{"formula": "LiCuIn2Te4", "sg": "I-42m", "xc": "r²SCAN+D3(BJ)-ATM", "remark": "doubtful", "mean electron effective mass [electron masses]": 0.11}
{"formula": "Tl2H2I3Br", "sg": "Fmm2", "xc": "r²SCAN", "mean electron effective mass [electron masses]": 0.30}
{"formula": "Cs2Li3H5", "sg": "C2/m", "xc": "optB88-vdW", "mean electron effective mass [electron masses]": 0.79}
{"formula": "CsLiTe", "sg": "Pnma", "xc": "EV93", "mean electron effective mass [electron masses]": 0.34}
{"formula": "CsH2PO3S", "sg": "Cm", "xc": "MS0", "mean electron effective mass [electron masses]": 0.44}
{"formula": "CdHgSTe", "sg": "Pm", "xc": "HSE", "mean electron effective mass [electron masses]": 0.07}
{"formula": "K2AuI", "sg": "Fm-3m", "xc": "LDA (VWN)", "mean electron effective mass [electron masses]": 0.40}
{"formula": "Rb3NbSe3Te", "sg": "R3m", "xc": "GGA-PBEsol", "mean electron effective mass [electron masses]": 1.18}
{"formula": "PbZnHg2S4", "sg": "I-42m", "xc": "GGA-PBEsol", "mean electron effective mass [electron masses]": 0.34}
{"formula": "GaAlB3N5", "sg": "R3m", "xc": "r²SCAN", "mean electron effective mass [electron masses]": 0.44}
{"formula": "ZrPtO4", "sg": "I41md", "xc": "HSEsol", "mean electron effective mass [electron masses]": 1.03}
{"formula": "Rb3InI4", "sg": "Cmmm", "xc": "TASK", "mean electron effective mass [electron masses]": 0.77}
{"formula": "Cs2TeS2", "sg": "Cmc21", "xc": "LDA", "mean electron effective mass [electron masses]": 0.59}
{"formula": "PbSn4Te5", "sg": "R-3m", "xc": "BLYP", "remark": "doubtful", "mean electron effective mass [electron masses]": 0.14}
{"formula": "BeZnSi2Sb3P", "sg": "P1", "xc": "r²SCAN", "mean electron effective mass [electron masses]": 0.44}
{"formula": "KBaSF", "sg": "P4/nmm", "xc": "r²SCAN+D4", "mean electron effective mass [electron masses]": 0.89}